Calculated properties

According to r²SCAN+rVV10, tricarbonyl(trimethylenemethane)ruthenium adsorbed on a full inhibitor layer of (dimethylamino)trimethylsilane (bound by SiMe3(NMe2) + H* → SiC3H9* + C2H7N; 2.8 per nm²), less one molecule per cell, on non-crystalline SiO₂ with 4.1 surface OH groups per square nanometer (A = 1.45 nm² per cell) (remark: not checked against measurements; one patch of a glass that a learned potential made; the slab has a lower form) has a molecular adsorption energy (negative if bound) of -0.66 eV.
According to r²SCAN+rVV10, tetrakis(dimethylamido)zirconium adsorbed on clean W(110) (A = 1.13 nm² per cell) has a molecular adsorption energy (negative if bound) of -4.17 eV.
At the optB88-vdW//r²SCAN+rVV10 level, RuO4 adsorbed on a full inhibitor layer of pivalic acid (bound by tBuCOOH → C5H9O2* + ½ H2; 3.4 per nm²), less one molecule per cell, on clean Cu(111) (A = 1.48 nm² per cell) (remark: not checked against measurements; the inhibitors move aside, over an unknown barrier) shows a molecular adsorption energy (negative if bound) of -3.21 eV.
At the ωB97M-V//r²SCAN+rVV10 level, Ge2H6 adsorbed on amorphous Si₃N₄ film surface with NH₂ and NH site densities of 4.3 and 4.3 nm⁻², respectively (A = 1.16 nm² per cell) (remark: not checked against measurements; one patch of a glass that a learned potential made; the slab has a lower form) shows a molecular adsorption energy (negative if bound) of -0.57 eV.
At the r²SCAN+rVV10 level, pentakis(dimethylamido)tantalum adsorbed on non-crystalline HfO₂ with 6.7 surface OH groups per square nanometer (A = 1.19 nm² per cell) (remark: not checked against measurements; a lower, reacted state exists; one patch of a glass that a learned potential made) shows a molecular adsorption energy (negative if bound) of -1.35 eV.
According to r²SCAN+rVV10, (1-ethyl-1,4-cyclohexadiene)(ethylbenzene)ruthenium adsorbed on a full inhibitor layer of butylphosphonic acid (bound by BuPO3H2 → PC4H10O3* + ½ H2; 5.7 per nm²), less one molecule per cell, on bare Ru(0001) (1.57 nm² cell) (remark: not checked against measurements; the reference layer relaxed to a lower form) has a molecular adsorption energy (negative if bound) of -0.78 eV.
At the HSE06-D3(BJ)//r²SCAN+rVV10 level, H2O adsorbed on a full inhibitor layer of butylphosphonic acid (bound by BuPO3H2 + OH* → PC4H10O3* + H2O; 5.4 per nm²) on non-crystalline Al₂O₃ with 7.2 surface OH groups per square nanometer (A = 1.11 nm² per cell) (remark: r2SCAN+rVV10 missed its lab check on layers' densities and losses; one patch of a glass that a learned potential made; the reference surface relaxed to a lower form; the slab has a lower form) shows a molecular adsorption energy (negative if bound) of -0.41 eV.
According to rev-vdW-DF2//r²SCAN+rVV10, RuO4 adsorbed on H/O/TiN(111) with a full O layer on the next-layer N sites and an H:O ratio of 1:3, H sitting on O (A = 0.93 nm² per cell) (remark: not checked against measurements; includes a rearrangement of the surface) has a molecular adsorption energy (negative if bound) of -2.76 eV.